DFT results

1. tetragonal (P42/nmc) Hf0.5Zr0.5O2 with Al on 12.5% of the cation sites and Mo on 6.25% of the cation sites, stress-free, one quasi-random Hf13Zr13Al4Mo2O64 cell: r2SCAN+rVV10 (remark: this method missed its lab check; the tetragonal cell is distorted, and is tetragonal only on average) total energy relative to the ferroelectric orthorhombic phase (Pca21) -47.9 meV per formula unit
2. Sc-doped tetragonal (P42/nmc) Hf0.75Zr0.25O2 with Sc on 12.5% of cation sites and compensating vacancies on 3.12% of O sites, zero stress, one Hf21Zr7Sc4O62 special quasirandom structure (SQS): r2SCAN+rVV10 (remark: this method missed its lab check) total energy relative to the ferroelectric orthorhombic phase (Pca21) 11.2 meV per formula unit
3. (Mg,Ta)-codoped HfO2 in the non-polar Pbcn phase, with Mg on 6.25% and Ta on 12.5% of cation sites, zero stress, one Hf26Ta4Mg2O64 special quasirandom structure (SQS): PBEsol (remark: not checked against measurements) total energy relative to the ferroelectric orthorhombic phase (Pca21) 40.9 meV per formula unit
4. P42/nmc tetragonal polymorph of ZrO2 with 1.56% of the anion sites substituted by N and 1.56% by H, σ = 0, Zr32O62NH supercell: HSE06 on r2SCAN+rVV10 geometries (remark: the same calculation in r2SCAN+rVV10 missed its lab check) total energy relative to the ferroelectric orthorhombic phase (Pca21) 30.6 meV per formula unit
5. antipolar o-Hf0.5Zr0.5O2 (Pbca) with 12.5% of cation sites occupied by La and 6.25% by Mo, zero stress, one Hf13Zr13La4Mo2O64 special quasirandom structure (SQS): LDA (remark: not checked against measurements) total energy relative to the ferroelectric orthorhombic phase (Pca21) 2.1 meV per formula unit
6. monoclinic HfO2 of space group P21/c doped with La at a 3.12% cation-site fraction and H at a 1.56% anion-site fraction, zero stress, one Hf31LaO63H special quasirandom structure (SQS): r2SCAN+rVV10 (remark: not checked against measurements) total energy relative to the ferroelectric orthorhombic phase (Pca21) -29.8 meV per formula unit
7. tetragonal (P42/nmc) ZrO2 with Gd on 12.5% of the cation sites and F on 6.25% of the anion sites, stress-free, one quasi-random Zr28Gd4O60F4 cell: r2SCAN+rVV10 (remark: this method missed its lab check) total energy relative to the ferroelectric orthorhombic phase (Pca21) 9.1 meV per formula unit
8. tetragonal (P42/nmc) HfO2 co-doped with 3.12 at.% Ba and 3.12 at.% Mo (cation basis), zero stress, one Hf30BaMoO64 special quasirandom structure (SQS): r2SCAN+rVV10 (remark: this method missed its lab check) total energy relative to the ferroelectric orthorhombic phase (Pca21) 37.7 meV per formula unit
9. non-polar orthorhombic (Pbcn) Hf0.5Zr0.5O2 with S on 6.25% of the anion sites, zero stress, one Hf16Zr16O60S4 special quasirandom structure (SQS): r²SCAN (remark: not checked against measurements) total energy relative to the ferroelectric orthorhombic phase (Pca21) -4.7 meV per formula unit
10. antipolar o-HfO2 (Pbca) with 6.25% of cation sites occupied by Al and 6.25% by V, zero stress, one Hf28Al2V2O64 special quasirandom structure (SQS): PBEsol (remark: not checked against measurements) total energy relative to the ferroelectric orthorhombic phase (Pca21) 9.9 meV per formula unit
11. Mg:Hf0.5Zr0.5O2, tetragonal P42/nmc, 3.12% cation-site substitution with 1.56% compensating and 1.56% additional uncompensated O-site vacancies, zero stress, one Zr16Hf15MgO62 special quasirandom structure (SQS): LDA (remark: the same calculation in r2SCAN+rVV10 missed its lab check) total energy relative to the ferroelectric orthorhombic phase (Pca21) 20.3 meV per formula unit
12. ZrO2 with the monoclinic P21/c structure and dual cation substitution by Y (6.25%) and W (3.12%), zero stress, one Zr29Y2WO64 special quasirandom structure (SQS): PBEsol (remark: not checked against measurements) total energy relative to the ferroelectric orthorhombic phase (Pca21) -45.1 meV per formula unit
13. HfO2 with the monoclinic P21/c structure and dual cation substitution by Al (3.12%) and P (3.12%), zero stress, one Hf30AlPO64 special quasirandom structure (SQS): PBEsol (remark: not checked against measurements; a more distorted form of the stress-free polar phase is lower) total energy relative to the ferroelectric orthorhombic phase (Pca21) -59.6 meV per formula unit
14. antipolar Pbca phase of Hf0.5Zr0.5O2 with 6.25% cation-site La and 3.12% anion-site Cl substitution, zero stress, one Hf15Zr15La2O62Cl2 special quasirandom structure (SQS): r²SCAN (remark: not checked against measurements) total energy relative to the ferroelectric orthorhombic phase (Pca21) -15.5 meV per formula unit
15. Tm-doped monoclinic Hf0.5Zr0.5O2 (P21/c) with Tm on 12.5% of cation sites and charge-compensating vacancies on 3.12% of O sites, zero stress, one Hf14Zr14Tm4O62 special quasirandom structure (SQS): PBEsol (remark: not checked against measurements) total energy relative to the ferroelectric orthorhombic phase (Pca21) -30.9 meV per formula unit
16. tetragonal (P42/nmc) HfO2 with Sc on 6.25% of the cation sites and W on 3.12% of the cation sites, stress-free, one quasi-random Hf29Sc2WO64 cell: r2SCAN+rVV10 (remark: this method missed its lab check) total energy relative to the ferroelectric orthorhombic phase (Pca21) 68.5 meV per formula unit
17. antipolar o-Hf0.5Zr0.5O2 (Pbca) with 9.38% of cation sites occupied by Sc and 9.38% by V, zero stress, one Hf13Zr13Sc3V3O64 special quasirandom structure (SQS): r²SCAN (remark: not checked against measurements) total energy relative to the ferroelectric orthorhombic phase (Pca21) 22.0 meV per formula unit
18. antipolar o-Hf0.5Zr0.5O2 (Pbca) with 3.12% of cation sites occupied by Al and 3.12% by P, zero stress, one Hf15Zr15AlPO64 special quasirandom structure (SQS): PBEsol (remark: not checked against measurements) total energy relative to the ferroelectric orthorhombic phase (Pca21) 2.0 meV per formula unit
19. antipolar orthorhombic (Pbca) ZrO2 with Ho on 6.25% of the cation sites and compensating vacancies on 1.56% of the O sites, stress-free, one quasi-random Zr30Ho2O63 cell: r2SCAN+rVV10 (remark: not checked against measurements) total energy relative to the ferroelectric orthorhombic phase (Pca21) -9.0 meV per formula unit
20. Y-doped monoclinic Hf0.75Zr0.25O2 (P21/c) with Y on 12.5% of cation sites and charge-compensating vacancies on 3.12% of O sites, zero stress, one Hf21Zr7Y4O62 special quasirandom structure (SQS): LDA (remark: not checked against measurements) total energy relative to the ferroelectric orthorhombic phase (Pca21) -17.2 meV per formula unit
21. Hf0.5Zr0.5O2 with the monoclinic P21/c structure and dual cation substitution by Ge (3.12%) and Ti (3.12%), zero stress, one Hf15Zr15GeTiO64 special quasirandom structure (SQS): r²SCAN (remark: not checked against measurements) total energy relative to the ferroelectric orthorhombic phase (Pca21) -53.6 meV per formula unit
22. antipolar orthorhombic (Pbca) Hf0.25Zr0.75O2 with Mg on 3.12% of the cation sites and compensating vacancies on 1.56% of the O sites, stress-free, one quasi-random Zr24Hf7MgO63 cell: LDA (remark: not checked against measurements) total energy relative to the ferroelectric orthorhombic phase (Pca21) -11.5 meV per formula unit
23. HfO2 with the monoclinic P21/c structure and dual cation substitution by Sr (6.25%) and Mo (6.25%), zero stress, one Hf28Sr2Mo2O64 special quasirandom structure (SQS): LDA (remark: not checked against measurements) total energy relative to the ferroelectric orthorhombic phase (Pca21) -27.5 meV per formula unit
24. P42/nmc tetragonal polymorph of ZrO2 with 3.12% of the anion sites substituted by N and 3.12% by Cl, σ = 0, Zr32O60N2Cl2 supercell: HSE06 on r2SCAN+rVV10 geometries (remark: the same calculation in r2SCAN+rVV10 missed its lab check; the tetragonal cell is distorted, and is tetragonal only on average) total energy relative to the ferroelectric orthorhombic phase (Pca21) 25.2 meV per formula unit
25. antipolar Pbca-HfO2 with 6.25% of the host cations replaced by silver and 4.69% of the oxygen sites left vacant to compensate, zero stress, one Hf30Ag2O61 special quasirandom structure (SQS): r2SCAN+rVV10 (remark: not checked against measurements) total energy relative to the ferroelectric orthorhombic phase (Pca21) -15.4 meV per formula unit
26. monoclinic Hf0.5Zr0.5O2 of space group P21/c doped with Y at a 6.25% cation-site fraction and H at a 3.12% anion-site fraction, zero stress, one Hf15Zr15Y2O62H2 special quasirandom structure (SQS): HSE06 on r2SCAN+rVV10 geometries (remark: not checked against measurements) total energy relative to the ferroelectric orthorhombic phase (Pca21) -59.3 meV per formula unit
27. Na-doped tetragonal (P42/nmc) Hf0.5Zr0.5O2 with Na on 6.25% of cation sites and compensating vacancies on 4.69% of O sites, zero stress, one Hf15Zr15Na2O61 special quasirandom structure (SQS): r²SCAN (remark: the same calculation in r2SCAN+rVV10 missed its lab check; the tetragonal cell is distorted, and is tetragonal only on average) total energy relative to the ferroelectric orthorhombic phase (Pca21) -50.7 meV per formula unit
28. Na-doped tetragonal (P42/nmc) HfO2 with Na on 6.25% of cation sites and compensating vacancies on 4.69% of O sites, zero stress, one Hf30Na2O61 special quasirandom structure (SQS): LDA (remark: the same calculation in r2SCAN+rVV10 missed its lab check; the tetragonal cell is distorted, and is tetragonal only on average) total energy relative to the ferroelectric orthorhombic phase (Pca21) -48.0 meV per formula unit
29. antipolar orthorhombic (Pbca) ZrO2 with Sc on 12.5% of the cation sites and Mo on 6.25% of the cation sites, stress-free, one quasi-random Zr26Sc4Mo2O64 cell: HSE06 on r2SCAN+rVV10 geometries (remark: not checked against measurements) total energy relative to the ferroelectric orthorhombic phase (Pca21) 6.7 meV per formula unit
30. (Ge,Ce)-codoped Hf0.5Zr0.5O2 in the non-polar Pbcn phase, with Ge on 3.12% and Ce on 3.12% of cation sites, zero stress, one Hf15Zr15GeCeO64 special quasirandom structure (SQS): HSE06 on r2SCAN+rVV10 geometries (remark: not checked against measurements) total energy relative to the ferroelectric orthorhombic phase (Pca21) 11.1 meV per formula unit
31. HfO2 with the monoclinic P21/c structure and dual cation substitution by Y (6.25%) and V (6.25%), zero stress, one Hf28Y2V2O64 special quasirandom structure (SQS): r2SCAN+rVV10 (remark: not checked against measurements) total energy relative to the ferroelectric orthorhombic phase (Pca21) -35.7 meV per formula unit
32. antipolar Pbca phase of HfO2 with 3.12% cation-site Al and 1.56% anion-site H substitution, zero stress, one Hf31AlO63H special quasirandom structure (SQS): PBEsol (remark: not checked against measurements) total energy relative to the ferroelectric orthorhombic phase (Pca21) -9.8 meV per formula unit